Calculations on rhombohedral HgCd<sub>3</sub>S<sub>2</sub>Te<sub>2</sub> (#160) with r2SCAN (remark: doubtful: the gap is so narrow that the bands may be crossed or inverted) yield a computed minimum direct band gap of 0.102 eV. Calculations on tetragonal strontium zinc palladium germanide (SrZnPdGe<sub>2</sub>) (#119) with r2SCAN yield a V/N of 19.8 Å³/atom. Calculations on Cd2BiSbO6 (R-3) with r²SCAN+rVV10 yield a computed minimum direct band gap of 3.117 eV. With SevenNet-l3i5 (machine-learned potential), we obtain for orthorhombic Ba<sub>4</sub>SeTe<sub>3</sub> (#47) (-2.4% isotropic strain within the (001) plane) a strain energy of 6.449 meV/atom and an average in-plane stress (tensile positive) of -1.075 GPa. Calculations on CdNi2Ga (P4/mmm) with SevenNet-l3i5 (machine-learned potential) (remark: without LO-TO splitting) yield a highest-frequency Γ mode without LO–TO splitting of 218 cm-1. With r2SCAN, we obtain for hexagonal CaBaOS (#186) (remark: without LO-TO splitting) a highest-frequency Γ mode without LO–TO splitting of 547 cm-1. Calculations on hexagonal rubidium yttrium oxide (RbYO<sub>2</sub>) (#194) with PBEsol yield a shear modulus (VRH average) of 49.03 GPa, a Hill Young's modulus E<sub>H</sub> of 123.9 GPa, an elastic stiffness coefficient c<sub>11</sub> of 192.8 GPa, an elastic stiffness coefficient c<sub>12</sub> of 57.83 GPa and an elastic stiffness coefficient c<sub>13</sub> of 34.74 GPa. Calculations on trigonal CaRbSbI<sub>6</sub> (#149) (+1.5% isotropic strain within the (0001) plane) with SG4 yield a V/N of 49.1 Å³/atom. With WC, we obtain for tetragonal tungsten germanide (WGe) (#129) an average DOS within approximately ±0.2 eV of the Fermi level of 0.199 states/eV per atom and a mean magnitude of the group velocity on the Fermi surface of 4.449 10⁵ m/s. Calculations on tetragonal titanium rhodium zinc germanide (TiRh<sub>4</sub>Zn<sub>2</sub>Ge) (#123) with PET-OMat-S (machine-learned potential) yield a bulk modulus B of 186 GPa. Calculations on rhombohedral zinc titanium tin oxide (Zn<sub>2</sub>TiSnO<sub>6</sub>) (#146) with r2SCAN yield a cell parameter a of 5.192 angstrom, a c-axis length of 13.98 angstrom, a mass density of 6.005 g/cm3, a mean NN distance of 1.959 angstrom and an average nearest-neighbor distance around Zn (CN = 3) of 2.029 angstrom. With HSE06, we obtain for GdOSe2Te (No. 129) (cell parameters taken from LaTeSe2O) an average DOS within approximately ±0.2 eV of the Fermi level of 0.125 states/eV per atom, a spin polarization around the Fermi energy of 0.22 % and a maximum site-projected spin moment of 6.892 μ_B. Calculations on AgPbBrCl2 (Pm) with HSE06 yield a V/N of 34.5 Å³/atom. Calculations on tetragonal hafnium tantalum carbide (Hf<sub>3</sub>TaC<sub>4</sub>) (#123) with HSE06 yield an average DOS within approximately ±0.2 eV of the Fermi level of 0.191 states/eV per atom. Calculations on B3Al2P4As (R3m) with r²SCAN+D4 yield a V/N of 15.2 Å³/atom. Calculations on orthorhombic PbSnSeTe (#31) with rVV10 (remark: without LO-TO splitting) yield a highest-frequency Γ mode without LO–TO splitting of 159 cm-1. With LDA, we obtain for tetragonal ZnMgC<sub>4</sub>N<sub>4</sub>S<sub>4</sub> (#82) (remark: doubtful: it relaxed to a cell whose proportions differ from the given one's by over 8%) a hole eff. mass (directional harmonic avg.) of 8.231 m0. With RPA@r²SCAN, we obtain for rhombohedral niobium tungsten boride (NbW<sub>2</sub>B<sub>6</sub>) (#166) (remark: doubtful: the cell and its end members may not have kept one structure) a mixing enthalpy with respect to P6/mmm NbB<sub>2</sub> and P6/mmm WB<sub>2</sub> of -15.08 meV/atom. With r2SCAN, we obtain for hexagonal tantalum zirconium molybdenum phosphide (Ta<sub>2</sub>Zr<sub>2</sub>MoP<sub>5</sub>) (#187) a ΔH<sub>f</sub> of -1.03 eV/atom. Calculations on ZnTiIrGa (F-43m) with LDA yield a conduction-band effective mass of 1.71 m0. Calculations on rhombohedral Li-Ca-Ru-Ga compound LiCaRuGa<sub>3</sub> (#160) (+0.75% isotropic strain within the (0001) plane) with PET-OMAD-S (machine-learned potential) yield a strain energy of 0.744 meV/atom and an average in-plane stress (tensile positive) of 0.925 GPa. Calculations on monoclinic niobium molybdenum tungsten boride (Nb<sub>3</sub>Mo<sub>2</sub>WB<sub>6</sub>) (#5) with r2SCAN yield a ΔH<sub>f</sub> of -0.68 eV/atom. With HSE06, we obtain for tetragonal lithium niobium oxide (Li<sub>3</sub>NbO<sub>4</sub>) (#139) (-0.75% isotropic strain within the (110) plane) a computed minimum direct band gap of 2.728 eV, a strain energy of 0.761 meV/atom and an average in-plane stress (tensile positive) of -1.850 GPa. Calculations on orthorhombic Fe-Pd-Cu-Pt compound Fe<sub>2</sub>Pd<sub>4</sub>CuPt (#65) (P = 12 GPa) with EAM (force field) yield a V/N of 12.8 Å³/atom.